compound & symmetry & case & functional & distance between the film's outermost nuclei [Å] & shortest distance between two atoms [Å] \\
\hline
HfZrH$_{4}$ (hafnium zirconium hydride) & C2/m, monoclinic & (0 1 0) surface, 3.5 Å thick layer & DFT (PBE) & 2.101 & 1.959 \\